First-principles data

When a substitutional B impurity at the Al site complexed with a N monovacancy in wurtzite AlN (N↑ − N↓ equivalent to 1 μB at q = -2 and 0 μB at q = -3, higher-lying local minimum at q = -2) is calculated with HSE06 + one-dimensional multiphonon theory (remark: it has rearranged away from the named sites; one charge is never the lowest (negative U); the same atoms are lower as another defect; such values missed their lab check badly, and real capture can be far faster), the electron capture cross-section σ<sub>n</sub> at 300 K via direct multiphonon emission, defect charge q = -2 before capture is 1.1e-19 cm², the electron capture cross-section σ<sub>n</sub> at 150 K via direct multiphonon emission, defect charge q = -2 before capture is 7e-21 cm², the electron capture cross-section σ<sub>n</sub> at 450 K via direct multiphonon emission, defect charge q = -2 before capture is 3.7e-19 cm², the direct multiphonon electron capture coefficient at 300 K for the defect in charge state -2 is 2.3e-12 cm³/s and the thermal activation energy of σ<sub>n</sub> near 300 K, electron capture at q = -2 is 0.09 eV.

When H at the Σ3 (112)[1-10] symmetric tilt grain boundary (coherent twin) in bcc W (interstitial, 8.13 solute atoms per nm²) is calculated with r2SCAN + Landauer transport (remark: this method missed its lab check on pure metals' clean boundaries; may not be converged), the solute-induced increase in specific grain boundary resistance is 0.058 fΩ m², the specific resistance is 1.05 fΩ m², the mean electron reflection probability is 46.9 % and the area-normalized Landauer conductance is 0.4450 ×10¹⁵ S/m².

We ran PBEsol on Be-alloyed rock-salt ZnO containing 1 Be in place of Zn per 16 formula units (sp. gr. R3m, zero applied stress, pseudo-cubic basis with c ≥ b ≥ a) (remark: the same calculation in r2SCAN+rVV10 missed its lab check; the gap is narrow, which makes responses unsure) and found that its fractional soft-mode contribution to ε<sub>ion</sub> along a is 0.13, its soft-mode fraction of the ionic dielectric tensor component ε<sub>ion</sub>,bb is 0.13 and its proportion of the ionic dielectric response along c arising from the soft phonon is 0.13.

We ran rev-vdW-DF2 on the reaction MoH2Cp2* → MoHCp2* + H* on Mo(110) precovered with 11.4 O per nm² (1.75 nm² of surface per periodic cell) (remark: this method missed its lab check on clean surfaces' barriers; the layer has a lower arrangement that the search missed; the barrier may be far too high, as the path may not begin at the reactant's lowest pose; the layer rearranges into a higher form than its reference, and a lower one may exist; only an estimate, as no saddle converged) and found that its transition-state energy relative to the gas-phase reactant is -1.56 eV and its transition-state energy relative to that on the clean surface, both referenced to the gas phase is 2.93 eV.

We ran r2SCAN-D4//ωB97X-D3(BJ) on the gas-phase oxidative addition of CH<sub>4</sub> to Mo(C<sub>6</sub>H<sub>6</sub>)(CO)<sub>2</sub> to form MoH(C<sub>6</sub>H<sub>6</sub>)(CH<sub>3</sub>)(CO)<sub>2</sub> (remark: the same calculation in ωB97M-V missed its lab check on transition metals' reaction enthalpies; the path may end in a higher isomer of the product) and found that its ΔH<sub>r</sub>(T = 298 K) is -12.9 kJ/mol.

When interstitial hydrogen in amorphous indium tin oxide (In:Sn = 5:1) (no. of sampled sites that can trap electrons: 18, Fermi level position: CBM) is calculated with DD-PBE0 (remark: a learned potential made the glass; not checked against measurements), the proportion of sites with a stable charge of +1 is 100 %.

We ran r2SCAN+rVV10 on Ge(110) terminated with 1 ML H (one per top Ge atom) and loaded with 0.7 HCl/nm² (simulation cell with a 1.36 nm² cross-section parallel to the surface) (remark: a rebuilt layer, which a real surface needn't reach; from a provisional projection) and found that its initial-state average ICOHP of the back bonds to Ge left unbroken, for surface Ge that gains 1 added Cl neighbours is -5.32 eV and its bond-averaged ICOHP for intact back bonds from surface Ge with 1 added Cl to neighboring Ge, after modification is -5.35 eV.

We ran HSE06 ΔSCF on r2SCAN+rVV10 geometries on a surface Zn atom (bonded to 4 O; 1.3 Å below the adsorbate-free surface's top heavy atom) beside intact adsorbed H2S on ZnO(0001) (wurtzite, hydroxylated, 5.6 bridging OH/nm²) (adsorbate coverage of 0.92 per nm²) (remark: its lab check passed, but had no case like this; the slab has an unscreened polarization field; the slab's own field lowers the top's lines by roughly 0.2 eV against the substrate's; at best metastable, as a reacted form is lower; a bond of the surface opens) and found that its binding energy offset of the zinc 2p3/2 photoemission peak from the substrate's own peak is 0.74 eV.

We ran r2SCAN on Cu on Zr's site in ZrSiO4 [I41/amd] and found that its net atomic charge of Cu from Bader analysis, defect charge state +1 is 1.55 e, its net atomic charge of Cu from Bader analysis, defect charge state -1 is 1.55 e, its net atomic charge of Cu from Bader analysis, defect charge state -2 is 1.38 e and its net atomic charge of Cu from Bader analysis, defect charge state -3 is 0.84 e.

We ran HSE06 ΔSCF on r2SCAN+rVV10 geometries on a C atom (in C8H26N4Zr; bonded to 3 H and N; one of 8 alike) of reacted Zr(NMe2)4 (turned into C8H26N4Zr (with H2 from the slab, on O)) on hydroxyl-covered m-HfO<sub>2</sub>(-111) with terminal OH at 2.3/nm², bridging OH at 2.3/nm² and H<sub>2</sub>O at 2.3/nm² (adsorbate coverage of 0.76 per nm²) (remark: its lab check passed, but had no case like this; other products may be lower) and found that its C 1s core ionization energy (relative to the vacuum level of the surface with no adsorbate, calibrated using one experimental peak) is 291.19 eV.

We ran harmonic transition-state theory on RPBE//rev-vdW-DF2 on the reaction SiH4* → SiH3* + H* on Si-terminated tetragonal MoSi2(112) precovered with 6.5 I per nm² (1.24 nm² cell) (remark: the layer has a lower arrangement that the search missed; the surface itself rearranges) and found that its log10 of the unblocked reaction probability per gas-surface encounter at 300 °C (no blocking by the layer) is -21.1.

When a shorted capacitor of wurtzite AlN (0001) between TiC(110) electrodes (8 cation planes thick, rock-salt TiC strained to fit the film, single domain) is calculated with RPBE on r2SCAN+rVV10 geometries (remark: the same calculation in HSE06 missed its lab check; an electrode reconstructed; an interface reacted), the electron Schottky barrier height with polarization pointing away from the interface is 2.30 eV, the electron Schottky barrier height with polarization pointing toward the interface is 1.90 eV, the Schottky barrier for holes Φ<sub>Bp</sub> (P away from the contact) is 2.03 eV and the E<sub>F</sub> − E<sub>V</sub> at the interface that the polarisation points towards is 2.42 eV.

When the aqueous cleavage of the Si-Ge bond of SiH2-Ge on an edge of a ten-atom cage cut from silicon and capped with H, as on a (100) face, with Si elsewhere (a cluster model of SiGe) by water (3 further explicit waters, in pure water, direct path with no adduct) is calculated with LC-ωPBE-D3(BJ)/SMD//B3LYP-D4 (remark: this method missed its lab check; the change with temperature is unreliable; ωB97M-V's barriers for Ge and SiGe are far above those from measured etch rates), the base-10 logarithm of the per-bond Eyring rate (s⁻¹) in neat water at 80 °C is -5.0 and the base-10 logarithm of the per-bond Eyring rate (s⁻¹) in neat water at 160 °C is -3.2.

We ran DD-PBE0 on r2SCAN geometries on an extra rhodium atom in a borosilicate glass with four B to 15 Si atoms (net charge +3, Fermi energy at midgap, cell average over ground-state sites) (remark: not checked against measurements; the glass is a bond-switching model) and found that its incorporation energy relative to an isolated Rh atom is 5.15 eV.

We ran RPBE//rev-vdW-DF2 on SiH<sub>2</sub>Cl<sub>2</sub> adsorbed on Si-terminated IrSi(011) (axes b < a < c) precovered with 10.2 F per nm² (1.57 nm² of surface per periodic cell) (remark: the same calculation in rev-vdW-DF2 missed its lab check on clean surfaces; the surface itself rearranges; the layer rearranges into a lower form than its reference; an adsorbed state may be short-lived; it may split as it lands; the layer has a lower arrangement that the search missed; the search may have missed a lower arrangement of the layer; may include a further rebuilding of the surface) and found that its energy of adsorption (negative = exothermic) is 0.93 eV.

We ran r2SCAN on wurtzite AlN alloyed with Be and Sn at 12.5% and 12.5% of the cation sites, respectively (fully relaxed, one Al<sub>36</sub>Be<sub>6</sub>Sn<sub>6</sub>N<sub>48</sub> SQS, uniform switching through the layered hexagonal (P6_3/mmc) structure) (remark: the same calculation in r2SCAN+rVV10 missed its lab check; real films switch at far lower fields) and found that its intrinsic coercive field for forward switching, from the steepest slope of the energy path is 28.5 MV/cm and its E<sub>c</sub> (intrinsic, max. path slope, backward) is 28.6 MV/cm.

We ran r2SCAN on a Zn atom (bonded to 4 O; 3.84 Å from the defect) at an O vacancy (charge +2; the missing O was bonded to 1 Ga and 2 Zn; nearest metals Zn at 2.3 Å, Zn at 2.4 Å, Zn at 2.9 Å, Ga at 3.0 Å and Ga at 3.1 Å) in amorphous In-Ga-Zn-O (In:Ga:Zn = 1:3:6) (remark: not checked against measurements; a learned potential made the glass; includes a lasting rearrangement of the glass; without the cell's charged background, about 0.2 eV higher per unit of positive charge; with the core hole its sign may differ) and found that its Zn 1s BE shift (initial state only) vs. mean Zn BE of the defect-free film is 0.03 eV and its initial-state ΔBE(Zn 1s) vs. the same atom without the defect is 0.06 eV.

We ran r2SCAN on an ordered alloy with W on 1 of 8 Ti sites in TiN [Fm-3m] (neutral Ti7WN8 cell of symmetry Fm-3m, in tension along [100], other stresses relaxed) and found that its tensile Cauchy stress σ at a strain of 1% is 5.70 GPa, its tensile Cauchy stress σ at a strain of 2.5% is 13.0 GPa, its tensile Cauchy stress σ at a strain of 5% is 22.3 GPa, its tensile Cauchy stress σ at a strain of 7.5% is 28.7 GPa, its tensile Cauchy stress σ at a strain of 10% is 32.3 GPa and its tensile Cauchy stress σ at a strain of 12.5% is 33.8 GPa.

We ran r2SCAN on a Ge monovacancy complexed with a H interstitial defect in quartz-type GeO<sub>2</sub> (charge 0, C1 symmetry, local vibrational mode: the 4th highest of 4, mostly of atoms other than the defect's H and O, in a phonon gap) (remark: its lab check passed, but had no case like this) and found that its harmonic wavenumber is 378 cm^-1 and its harmonic LVM frequency with the defect's ¹⁶O replaced by ¹⁸O is 377 cm^-1.

When a substitutional Se impurity at the O site in m-ZrO<sub>2</sub> (3-fold Zr-coordinated O site, mean distance 2.09 Å, total magnetic moment 1 μB for q = +1 and 0 μB for q = 0) is calculated with HSE06 (remark: it has rearranged away from the named sites; one charge is never the lowest (negative U); the host also self-traps holes; from an extrapolated curve; such barriers missed their lab check, and real ones can be far lower), the classical hole trapping barrier from configuration-coordinate potential energy curves, defect charge 0 before capture is 0.42 eV.

When a near-interface oxygen vacancy in the a-Al<sub>2</sub>O<sub>3</sub>/ZnO(11-20) stack (3.5 Å deep in the a-Al<sub>2</sub>O<sub>3</sub> layer measured from interface 2, bonded to 3 Al) is calculated with r2SCAN (remark: one site in one model; a nearby site is lower; a lower state of another sort isn't counted; not converged with the cell's size; a lower structure may be missing; the same calculation in HSE06 missed its lab check), the effective correlation energy U_eff at charge state +1 is 0.16 eV.

We ran r2SCAN ΔSCF on HSE06 geometries on a C atom (bonded to 4 Si at 1.86 to 1.90 Å; 3.2 Å from the defect's centre; 6.8 Å into the 4H-SiC from the other interface) at Si on C's site (charge 0; 6.8 Å into the 4H-SiC from the interface) in a stack of SiO<sub>2</sub> on (11-20) 4H-SiC (remark: atoms' shifts narrowly missed their lab check; one small model of the interface) and found that its ΔE<sub>B</sub>(C 1s) relative to the same atom in the defect-free system is -0.04 eV.

We ran RPBE//rev-vdW-DF2 on atomic N adsorbed on Ru(0001) precovered with 9.8 O per nm² (1.02 nm² cell) (remark: the same calculation in rev-vdW-DF2 missed its lab check on clean surfaces) and found that its formation energy with NH<sub>3</sub>(g) and H<sub>2</sub>(g) as reference states is 1.35 eV and its weakening of adsorption relative to the clean surface (positive if weaker) is 1.29 eV.

When a Ga atom (bonded to 4 O; 3.89 Å from the defect) at an O vacancy (charge +2; the missing O was bonded to 1 Ga and 3 Zn; nearest metals Zn at 2.3 Å, Zn at 2.8 Å, Zn at 3.3 Å, Zn at 3.3 Å and Zn at 3.6 Å) in amorphous Ga-Zn oxide (Ga:Zn = 1:2) is calculated with LAK on r2SCAN geometries (remark: such values missed their lab check; a learned potential made the glass; includes a lasting rearrangement of the glass), the gallium-71 quadrupolar coupling C_Q is 17.8 MHz.